Calculations on SrPbBi2TiNb2O12 (No. 107) with r2SCAN yield an electron density-of-states effective mass of 0.89 m_e, a conduction band effective density of states N_c at 300 K of 2.1e+19 per cm³, a splitting between the lowest and second-lowest conduction bands of 0.16 eV, a valence-band hole effective mass of 1.0 m_e, a valence-band density-of-states effective mass of 2.3 m_e and a valence-band effective DOS at 300 K of 8.6e+19 per cm³.

With r2SCAN, we obtain for Mg6Bi2AsN (No. 225) an electron density-of-states effective mass of 0.051 m_e, a conduction band effective density of states N_c at 300 K of 2.9e+17 per cm³, a splitting between the lowest and second-lowest conduction bands of 0.27 eV, a valence-band hole effective mass of 0.42 m_e, a valence-band density-of-states effective mass of 1.3 m_e and a valence-band effective DOS at 300 K of 3.6e+19 per cm³.

With r²SCAN+rVV10, we obtain for Rb2CoS2 (rubidium cobalt sulfide) (No. 72) an electron density-of-states effective mass of 15 m_e, a conduction band effective density of states N_c at 300 K of 1.4e+21 per cm³, a gap to the next-higher conduction band in the same spin channel of 0.05 eV, a valence-band hole effective mass of 3.8 m_e, a valence-band density-of-states effective mass of 12 m_e and a valence-band effective DOS at 300 K of 1.1e+21 per cm³.

Calculations on Ba3SrPu2O9 (C2/m) with r2SCAN yield an electron density-of-states effective mass of 10 m_e, a conduction band effective density of states N_c at 300 K of 8.5e+20 per cm³, a gap to the next-higher conduction band in the same spin channel of 0.01 eV, an energy of the opposite-spin conduction band minimum above the CBM of 0.38 eV, a valence-band hole effective mass of 3.7 m_e and a valence-band density-of-states effective mass of 3.7 m_e.

Calculations on Ba2Cu2TeSeF2 (No. 99) with r2SCAN yield an electron density-of-states effective mass of 0.47 m_e, a conduction band effective density of states N_c at 300 K of 8.1e+18 per cm³, a splitting between the lowest and second-lowest conduction bands of 0.42 eV, a valence-band hole effective mass of 0.85 m_e, a valence-band density-of-states effective mass of 3.2 m_e and a valence-band effective DOS at 300 K of 1.5e+20 per cm³.

With r2SCAN, we obtain for Ag2Se2O7 (No. 2) an electron density-of-states effective mass of 0.43 m_e, a conduction band effective density of states N_c at 300 K of 7e+18 per cm³, a splitting between the lowest and second-lowest conduction bands of 1.81 eV, a valence-band hole effective mass of 6.7 m_e, a valence-band density-of-states effective mass of 8.2 m_e and a valence-band effective DOS at 300 K of 5.9e+20 per cm³.

Calculations on MgTiPt2Sb2 (magnesium titanium platinum antimonide) (No. 122) with r2SCAN yield an electron density-of-states effective mass of 2.8 m_e, a conduction band effective density of states N_c at 300 K of 1.2e+20 per cm³, a splitting between the lowest and second-lowest conduction bands of 0.00 eV, a valence-band hole effective mass of 0.80 m_e, a valence-band density-of-states effective mass of 1.0 m_e and a valence-band effective DOS at 300 K of 2.6e+19 per cm³.

With r²SCAN+U, we obtain for CuFeAsO6 (No. 15) an electron density-of-states effective mass of 2.4 m_e, a conduction band effective density of states N_c at 300 K of 9.5e+19 per cm³, a gap to the next-higher conduction band in the same spin channel of 0.14 eV, a valence-band hole effective mass of 2.4 m_e, a valence-band density-of-states effective mass of 2.6 m_e and a valence-band effective DOS at 300 K of 1e+20 per cm³.

Calculations on Bi2ZnSnO6 (P21/c) with r2SCAN yield an electron density-of-states effective mass of 2.1 m_e, a conduction band effective density of states N_c at 300 K of 7.6e+19 per cm³, a splitting between the lowest and second-lowest conduction bands of 0.06 eV, a valence-band hole effective mass of 3.0 m_e, a valence-band density-of-states effective mass of 8.2 m_e and a valence-band effective DOS at 300 K of 5.9e+20 per cm³.

With r²SCAN+rVV10, we obtain for C12H14N2NiO8 (P-1) an electron density-of-states effective mass of 3.5 m_e, a conduction band effective density of states N_c at 300 K of 1.7e+20 per cm³, a gap to the next-higher conduction band in the same spin channel of 0.14 eV, an energy of the opposite-spin conduction band minimum above the CBM of 0.02 eV, a valence-band hole effective mass of 18 m_e and a valence-band density-of-states effective mass of 9.1 m_e.

With r²SCAN+rVV10, we obtain for C12H14O2 (P-1) an electron density-of-states effective mass of 5.8 m_e, a conduction band effective density of states N_c at 300 K of 3.5e+20 per cm³, a splitting between the lowest and second-lowest conduction bands of 0.08 eV, a valence-band hole effective mass of 6.2 m_e, a valence-band density-of-states effective mass of 6.7 m_e and a valence-band effective DOS at 300 K of 4.3e+20 per cm³.

Calculations on BaTh(PO4)2 (No. 15) with r2SCAN yield an electron density-of-states effective mass of 28 m_e, a conduction band effective density of states N_c at 300 K of 3.7e+21 per cm³, a splitting between the lowest and second-lowest conduction bands of 0.00 eV, a valence-band hole effective mass of 6.3 m_e, a valence-band density-of-states effective mass of 6.9 m_e and a valence-band effective DOS at 300 K of 4.6e+20 per cm³.

Calculations on Li4YNp3S8 (lithium yttrium neptunium sulfide) (No. 166) with r2SCAN yield an electron density-of-states effective mass of 0.43 m_e, a conduction band effective density of states N_c at 300 K of 7.2e+18 per cm³, a gap to the next-higher conduction band in the same spin channel of 0.01 eV, an energy of the opposite-spin conduction band minimum above the CBM of 0.47 eV, a valence-band hole effective mass of 0.99 m_e and a valence-band density-of-states effective mass of 2.4 m_e.

With r2SCAN, we obtain for SrNi2S4 (P21/m) an electron density-of-states effective mass of 1.2 m_e, a conduction band effective density of states N_c at 300 K of 3.5e+19 per cm³, a splitting between the lowest and second-lowest conduction bands of 0.85 eV, a valence-band hole effective mass of 4.2 m_e, a valence-band density-of-states effective mass of 4.9 m_e and a valence-band effective DOS at 300 K of 2.7e+20 per cm³.

Calculations on ScGaAl2S6 (scandium gallium aluminum sulfide) (No. 15) with r2SCAN yield an electron density-of-states effective mass of 1.6 m_e, a conduction band effective density of states N_c at 300 K of 5.3e+19 per cm³, a splitting between the lowest and second-lowest conduction bands of 0.25 eV, a valence-band hole effective mass of 1.4 m_e, a valence-band density-of-states effective mass of 2.8 m_e and a valence-band effective DOS at 300 K of 1.2e+20 per cm³.

With r²SCAN+rVV10, we obtain for SrZnCl4 (strontium zinc chloride) (No. 88) an electron density-of-states effective mass of 0.43 m_e, a conduction band effective density of states N_c at 300 K of 7.1e+18 per cm³, a splitting between the lowest and second-lowest conduction bands of 1.36 eV, a valence-band hole effective mass of 3.4 m_e, a valence-band density-of-states effective mass of 6.2 m_e and a valence-band effective DOS at 300 K of 3.9e+20 per cm³.

Calculations on Rb2HgAcF8 (rubidium mercury actinium fluoride) (No. 2) with r2SCAN yield an electron density-of-states effective mass of 11 m_e, a conduction band effective density of states N_c at 300 K of 8.7e+20 per cm³, a gap to the next-higher conduction band in the same spin channel of 3.86 eV, an energy of the opposite-spin conduction band minimum above the CBM of 3.68 eV, a valence-band hole effective mass of 35 m_e and a valence-band density-of-states effective mass of 13 m_e.

Calculations on Na2NiH4 (sodium nickel hydride) (No. 139) with r2SCAN yield an electron density-of-states effective mass of 1.0 m_e, a conduction band effective density of states N_c at 300 K of 2.5e+19 per cm³, a splitting between the lowest and second-lowest conduction bands of 2.20 eV, a valence-band hole effective mass of 6.1 m_e, a valence-band density-of-states effective mass of 11 m_e and a valence-band effective DOS at 300 K of 8.7e+20 per cm³.

Calculations on Sr3CoSb2O9 (C2/m) with r²SCAN+U yield an electron density-of-states effective mass of 0.42 m_e, a conduction band effective density of states N_c at 300 K of 6.7e+18 per cm³, a gap to the next-higher conduction band in the same spin channel of 1.34 eV, a valence-band hole effective mass of 10 m_e, a valence-band density-of-states effective mass of 8.5 m_e and a valence-band effective DOS at 300 K of 6.2e+20 per cm³.

With r²SCAN+U, we obtain for CoAl2F9 (cobalt aluminum fluoride) (No. 12) an electron density-of-states effective mass of 29 m_e, a conduction band effective density of states N_c at 300 K of 3.9e+21 per cm³, a gap to the next-higher conduction band in the same spin channel of 0.11 eV, a valence-band hole effective mass of 15 m_e, a valence-band density-of-states effective mass of 14 m_e and a valence-band effective DOS at 300 K of 1.4e+21 per cm³.

Calculations on C16H13BrFN3O2S (No. 2) with r²SCAN+rVV10 yield an electron density-of-states effective mass of 6.2 m_e, a conduction band effective density of states N_c at 300 K of 3.9e+20 per cm³, a splitting between the lowest and second-lowest conduction bands of 0.08 eV, a valence-band hole effective mass of 16 m_e, a valence-band density-of-states effective mass of 9.3 m_e and a valence-band effective DOS at 300 K of 7.1e+20 per cm³.

With r2SCAN, we obtain for Ag2Cu(NO3)4 (No. 2) an electron density-of-states effective mass of 12 m_e, a conduction band effective density of states N_c at 300 K of 1.1e+21 per cm³, a gap to the next-higher conduction band in the same spin channel of 0.00 eV, an energy of the opposite-spin conduction band minimum above the CBM of 1.54 eV, a valence-band hole effective mass of 4.5 m_e and a valence-band density-of-states effective mass of 3.8 m_e.

With r2SCAN, we obtain for Rb2SrZn2O4 (rubidium strontium zinc oxide) (No. 12) an electron density-of-states effective mass of 0.36 m_e, a conduction band effective density of states N_c at 300 K of 5.5e+18 per cm³, a splitting between the lowest and second-lowest conduction bands of 2.74 eV, a valence-band hole effective mass of 3.0 m_e, a valence-band density-of-states effective mass of 8.6 m_e and a valence-band effective DOS at 300 K of 6.3e+20 per cm³.

With r2SCAN, we obtain for FrCuAlF6 (francium copper aluminum fluoride) (No. 74) an electron density-of-states effective mass of 16 m_e, a conduction band effective density of states N_c at 300 K of 1.6e+21 per cm³, a gap to the next-higher conduction band in the same spin channel of 3.53 eV, a valence-band density-of-states effective mass of 29 m_e, a valence-band effective DOS at 300 K of 3.8e+21 per cm³ and a splitting between the top valence band and the next same-spin band of 0.71 eV.